compound; space group; system; method; result; expt.
NaSc3Se4; R-3m; (01-18) surface; r2SCAN+rVV10; surface formation energy 0.57 J m-2; -
trigonal AgLaF4; P3, trigonal; -; DFT-r2SCAN; net magnetic moment μ 0.00 μ_B/atom; -
orthorhombic VRbO3; Pbcm, orthorhombic; -; r2SCAN+rVV10; K0 34 GPa; bulk modulus = 42.9 GPa (single crystal, linear P-V fit, diamond-anvil single-crystal XRD)
rhombohedral BiYTe3; R3m, rhombohedral; -; DFT-HSE06; computed bandgap energy 1.31 eV; -
ZrTaC; C2/m; (31-1) surface; DFT-r2SCAN; surface formation energy 2.23 J m-2; -
zircon-type ZrSiO4 (100) surface; -; -; DFT-r2SCAN; surface formation energy 1.08 J m-2; -
rhombohedral SnAlMo3Nb3 (10-14) surface; R3, rhombohedral; -; DFT-r2SCAN; surface formation energy 2.48 J m-2; -
triclinic SnSr4N4 (101) surface; P-1, triclinic; -; r2SCAN+rVV10; surface formation energy 0.96 J m-2; -
cubic Co16Sc6Si7; Fm-3m, cubic; -; DFT-r2SCAN; "shear modulus μ 96 GPa; Young modulus 241 GPa"; -
triclinic VBa4N4; P-1, triclinic; -; DFT-HSE06; computed smallest direct gap 0.52 eV; -
orthorhombic VSe5 (010) surface; Cmcm, orthorhombic; -; r2SCAN+rVV10; WF 4.54 eV; -
1T-VTe2; P-3m1; -; vdW-DF-cx; formation enthalpy -0.32 eV per atom; -
orthorhombic GaFeMn; Pnma, orthorhombic; -; DFT-r2SCAN; "maximum on-site magnetic moment 3.38 μB; magnetization 1.69 T; magnitude of the spin polarisation of the Fermi-level density of states 27 %; lowest energy among non-FM spin configurations, referenced to FM 96 meV per magnetic atom"; -
rhombohedral Sb2Te3; -; -; r2SCAN+D4; mass per unit volume 6.28 g/cm³; density = 6.5 g/cm³ (rhombohedral)
hexagonal Hg3Pd2Sc3 (20-21) surface; P-62m, hexagonal; -; DFT-r2SCAN; surface formation energy 1.16 J m-2; -
monoclinic SnMnI4; C2/m, monoclinic; -; r2SCAN+rVV10; "shear modulus μ 9 GPa; Young modulus 23 GPa"; -